Compound & Symmetry & Case & Theory & Remark & Result \\
\hline
FSG (SiOF) with 7 at.% F (modeled as Si$_{36}$F$_8$O$_{68}$) & - & one Cl2 molecule, single-cell bottleneck in a ring containing 9 silicon and 9 oxygen atoms, center-to-nearest-atom distance 2.36 Å in the pristine glass, closest approach 2.72 Å between Cl and O & r2SCAN+rVV10 & not checked against measurements; the glass is a bond-switching model & barrier to permeation (highest point of the easiest path through the glass, relative to the free gas) 0.90 eV; barrier to diffusion (highest point of the easiest path through the glass, relative to the lowest site) 1.39 eV; zero-point correction to the barrier to permeation 0.04 eV \\
Si(111), with one H on each top Si atom & - & etch step (*Si)2Si(OH)2 + H2O(g) → (*Si)Si(OH)3 + *SiH (H2O breaking the Si-Si back bond; once the site has reacted with 1 H2O), 1.15 nm² cell & HSE06-D3(BJ)//r2SCAN+rVV10 & r2SCAN+rVV10 missed its lab check on barriers & activation barrier (from the adsorbed state) 1.32 eV; transition-state energy (relative to the separated reactants) 0.87 eV; reverse barrier 1.44 eV \\
clean Mo(110) & - & reaction MoCp2H2 → C10H11Mo* + H* (by C-H scission; MoCp2H2 = bis(cyclopentadienyl)dihydridomolybdenum) at a full inhibitor layer of butanethiol (bound by BuSH → C4H9S* + ½ H2; 5.9 per nm²), less one molecule per cell,, cell footprint 1.54 nm², gas pressure set to 10 Pa & transition-state theory on rev-vdW-DF2//r2SCAN+rVV10 & not checked against measurements; assumes that the H is carried off; from a constrained structure, not a true saddle; the inhibitors move aside, over an unknown barrier; the top may be a constrained point on the way into the layer; with estimated vibrations & log10 of the net rate per site in s⁻¹, ignoring competing reactions (150 °C) -12.1; log10 of the net rate per site in s⁻¹, ignoring competing reactions (250 °C) -10.0; log10 of the net rate per site in s⁻¹, ignoring competing reactions (350 °C) -8.5 \\
amorphous In-Ga-Zn oxide (In:Ga:Zn = 1:1:2) & - & O atom (bonded to 2 Ga and 1 Zn at 1.83 to 1.87 Å), defect-free, quenched sample 2 & HSE06 on r2SCAN geometries & such values missed their lab check; a learned potential made the glass & quadrupole coupling C_Q of ¹⁷O 5.57 MHz \\
gaseous SbH2(SMe) & - & name: dihydrido(methanethiolato)antimony & binary-encounter-Bethe (BEB) theory on Hartree-Fock orbitals with an ωB97M-V threshold & not checked against measurements & peak total electron-impact ionization cross section 12.3 Å²; electron energy at the peak of the ionization cross section 60 eV \\
elementary step SiHF* → SiF* + H* on Si-terminated MoSi$_2$(10$\bar{1}$1) (hexagonal phase) & - & - & r2SCAN+rVV10//rev-vdW-DF2 & not checked against measurements & reaction energy (each species adsorbed separately) -0.55 eV \\
gaseous tris(dimethylamido)antimony (Sb(NMe2)3) & - & Sb atom (bonded to 3 N), isolated, in vacuum & PBEsol ΔSCF on r2SCAN+rVV10 geometries & its lab check passed, but lacked some of these elements; its calibration, in a metal, may not carry over & core-level Sb 3d5/2 binding energy (from the vacuum level, calibrated to one measured line) 534.67 eV \\
clean W(110) & - & reaction BuCN → C5H8N* + H* (by C-H scission; BuCN = pentanenitrile), slab cell with a surface area of 1.13 nm² & rev-vdW-DF2//r2SCAN+rVV10 & not checked against measurements & reaction energy (from the separated reactants to the adsorbed products) -3.88 eV \\
clean Cu(111) & - & reaction [C5H4N]* + HfCl4 → Cl* + [C5H4N]HfCl3* at a full inhibitor layer of pyridine (bound by pyridine → C5H4N* + ½ H2; 4.7 per nm²), less one molecule per cell,, slab cell with a surface area of 1.48 nm² & rev-vdW-DF2//r2SCAN+rVV10 & not checked against measurements & reaction energy (from the separated reactants to the adsorbed products) 0.22 eV \\
CH$_3$Cl/Ru(0001) & - & - & rev-vdW-DF2 & this method missed its lab check on binding energies & harmonic free energy of adsorption at 10 Pa (200 °C) 0.44 eV; harmonic free energy of adsorption at 10 Pa (300 °C) 0.66 eV; harmonic free energy of adsorption at 10 Pa (400 °C) 0.87 eV \\
amorphous InGaZnO4 (cooled at 3 K/ps) & - & interstitial H (charge 0; as H on metal; nearest metals Zn at 1.8 Å, Zn at 2.1 Å, In at 2.6 Å, Zn at 2.8 Å and In at 3.1 Å) & r2SCAN & not checked against measurements; a learned potential made the glass; the structure isn't a minimum in HSE06; this form is never the stable one in HSE06 & standard deviation of the whole ESR pattern from In, Ga and H hyperfine splittings 20.5 mT; standard deviation of the whole ESR pattern from In, Ga and H hyperfine splittings (without the nucleus that adds most) 8.1 mT; participation ratio of the spin (as a share of a cell of about 170 atoms) 0.033 \\
the gas-phase ion-pair formation e⁻ + W(vinyl)Cl5 → W(vinyl)Cl4⁺ + Cl⁻ + e⁻ & - & - & B2GP-PLYP-D3(BJ)//ωB97X-D3(BJ) & not checked against measurements & thermochemical threshold energy at 0 K 6.50 eV \\
CCHCHCHC/Ni(111) & - & - & RPBE//rev-vdW-DF2 & the same calculation in rev-vdW-DF2 missed its lab check & formation energy (against CH4(g) and H2(g)) 6.68 eV \\
bond scission in a free Ti(SH)$_3$ molecule to form Ti(SH)$_2$ and SH & - & - & B2GP-PLYP-D3(BJ)//ωB97X-D3(BJ) & not checked against measurements & bond dissociation energy at 0 K 3.44 eV \\
Si(001)-2x1:H & - & reaction H* + H* → H2(g) (recombinative desorption) at the two atoms of one dimer (Si-H and Ge-H), lateral cell area of 2.36 nm² & ωB97M-V//r2SCAN+rVV10 & r2SCAN+rVV10 missed its lab check on barriers; a higher saddle may lie on the way; other bonds change too; the surface rearranged as it relaxed & activation barrier 2.53 eV; reverse barrier (from the adsorbed products) 0.63 eV \\
gas-phase reaction CoCp(CO)2 → CoCp(CO) + CO & - & - & optB88-vdW//PBE0-D3(BJ) & the same calculation in ωB97M-V missed its lab check & reaction enthalpy at 298 K 215.3 kJ/mol \\
Re_W defect in freestanding single-layer 2H-WSe$_2$ at +2% biaxial strain & - & - & r2SCAN+rVV10 & a lower bound, as the guest's own compounds aren't counted; not checked against measurements & formation energy when neutral (W-rich, with Re from hcp Re) 1.48 eV; formation energy when neutral (Se-rich, with Re from hcp Re) -0.10 eV \\
w-Ga$_{0.75}$Sc$_{0.25}$N with 6.25% O on the anion sublattice and 2.08% compensating vacancies on the cation sublattice & - & stress-free, Ga$_{35}$Sc$_{12}$N$_{45}$O$_3$ SQS supercell, one configuration & r2SCAN & the same calculation in HSE06 missed its lab check & calculated band gap (counting any defect levels) 2.15 eV \\
cubic LiAg$_2$Al & Fm$\bar{3}$m, No. 225 & structure optimized with r2SCAN & PBEsol & - & mean Fermi velocity 12.4 ×10⁵ m/s \\
gas-phase dissociative ionization e⁻ + Si(NMe2)(OMe)3 → Si(NMe2)(OMe)2⁺ + OCH3 + 2 e⁻ & - & - & B2GP-PLYP-D3(BJ)//ωB97X-D3(BJ) & not checked against measurements & thermochemical threshold energy at 0 K 10.77 eV \\
the gas-phase ion-pair formation e⁻ + Ir(allyl)(CO) → Ir(allyl)⁻ + CO⁺ + e⁻ & - & - & ωB97M-V//ωB97X-D3(BJ) & not checked against measurements; unsure, as CCSD(T) disagrees & thermochemical threshold energy at 0 K 16.01 eV \\
the gas-phase reaction Sc(tBu)Cl2 → ScCl2 + tBu & - & - & ωB97M-V//PBE0-D3(BJ) & not checked against measurements & bond dissociation enthalpy at 298 K 245.5 kJ/mol; Gibbs energy of reaction at 298 K and 1 bar 193 kJ/mol; Gibbs energy of reaction at 500 K and 1 bar 155 kJ/mol; Gibbs energy of reaction at 700 K and 1 bar 118 kJ/mol \\
a shorted capacitor of wurtzite GaN (0001) between Ta(110) electrodes & - & 8 cation planes thick, bcc Ta strained to fit the film, single domain, planes counted from the interface that the polarization points away from & r2SCAN+rVV10 & not checked against measurements; an interface reacted & mean cation Bader charge in cation plane 7 1.40 e; mean cation Bader charge in cation plane 8 0.42 e \\
isolated sodium adatom on an unsupported 2H-MoTe$_2$ monolayer & - & - & r2SCAN+rVV10 & not checked against measurements & formation energy when neutral (from bcc Na) -0.07 eV \\